{"compound": "amorphous SiO2 with 4.1 OH per nm²", "system": "MoO2Cl2 adsorbed on a full inhibitor layer of tris(dimethylamino)(methyl)silane (bound by SiMe(NMe2)3 + H* → SiC5H15N2* + C2H7N; 1.4 per nm²), 1.45 nm² cell", "method": "transition-state theory on HSE06-D3(BJ)//r²SCAN+rVV10", "remark": "not checked against measurements; one patch of a glass that a learned potential made; the slab has a lower form; with estimated vibrations", "log10 of the rate constant of molecular desorption in s⁻¹ (250 °C)": 11.6}